DFT results

Compound	Symmetry	Method	Volume per atom [Å³ per atom]
ZrNb2TaSi8	C222	PBE	15.2